Formula, Space group, Case, Theory, Longest Cl bond length in the first coordination shell [angstrom], out-of-plane strain ε_⊥ for the (001) orientation [%]
AlCl3, "C2/m, No. 12", under biaxial strain of -1.2% in the (001) plane, PBE+D3(BJ), 2.324, 0.316